1. a-InGaZnO4 at a low density of 5.24 g/cm³, In atom (bonded to 5 O at 2.06 to 2.29 Å), sample 6, generated by quenching, no defect introduced: LAK on r2SCAN geometries (remark: such values missed their lab check, which had only other elements; a learned potential made the glass; the sign means little, as η is near 1) quadrupole coupling C_Q of ¹¹⁵In -167 MHz